Calculated properties

1. Sc3Cu3SiGe2(10-10) surface (P-62m), d_slab = 22.2 Å: HSE06 (remark: doubtful: it includes the strain energy of another functional's geometry) E_surf 1.77 J/m²
2. TaIr(110) surface (I4_1/amd), d_slab = 9.6 Å: mBEEF (remark: doubtful: it includes the strain energy of another functional's geometry) E_surf 2.78 J/m²
3. TiAl2(010) surface (Pmmn), d_slab = 3.7 Å: LDA (remark: doubtful: it includes the strain energy of another functional's geometry) E_surf 1.73 J/m²
4. Pb2Sn4S3Se3 (P2/m), (110) surface, 7.2 Å film: PBEsol E_surf 0.36 J/m²
5. Hg2ZnSTe2(100) surface (I-4m2), d_slab = 6.5 Å: mBEEF (remark: doubtful: it includes the strain energy of another functional's geometry) E_surf 0.19 J/m²
6. Rb2AgTaS4(010) surface (Fddd), d_slab = 13.5 Å: PBEsol E_surf 0.21 J/m²
7. Mg2V2O7(110) surface (C2/m), d_slab = 15.1 Å: MS1 (remark: doubtful: it includes the strain energy of another functional's geometry) E_surf 0.57 J/m²
8. CdCN2(11-20) surface (R-3m), d_slab = 12.3 Å: r2SCAN+D3(BJ) E_surf 0.71 J/m²
9. Rb2NiS2(100) surface (Immm), d_slab = 10.3 Å: LDA (remark: doubtful: it includes the strain energy of another functional's geometry) E_surf 0.78 J/m²
10. TiNb2Ge6(001) surface (C222), d_slab = 6.8 Å: HISS (remark: doubtful: it includes the strain energy of another functional's geometry) E_surf 2.22 J/m²
11. LuBiO3(11-20) surface (R3c), d_slab = 5.9 Å: HSE06 E_surf 0.67 J/m²
12. YAl3O6 (C2/c), (100) surface, 9.6 Å film: MACE-MPA-0+D3(BJ) (machine-learned potential) E_surf 2.24 J/m²
13. CaFeO3(100) surface (Pnma), d_slab = 7.9 Å: SevenNet-l3i5 (machine-learned potential) E_surf 0.75 J/m²
14. Mg4Ga2N(110) surface (I4_1/amd), d_slab = 7.5 Å: LDA (remark: doubtful: it includes the strain energy of another functional's geometry) E_surf 1.26 J/m²
15. MgCd2ZnO4(010) surface (C2/m), d_slab = 4.7 Å: r2SCAN+rVV10 (remark: doubtful: it includes the strain energy of another functional's geometry) E_surf 1.94 J/m²
16. Zr3Ti3Ge2Si (P-62m), (10-10) surface, 18.2 Å film: optPBE-vdW (remark: doubtful: it includes the strain energy of another functional's geometry) E_surf 2.18 J/m²